Cd5HgSe3Te3 [P3m1] | DFT-PBEsol | G_Hill: 13.59 GPa | VRH Young's modulus: 37.07 GPa | elastic constant C11: 64.44 GPa | elastic constant C12: 38.81 GPa | elastic constant C13: 31.78 GPa | elastic constant C33: 74.77 GPa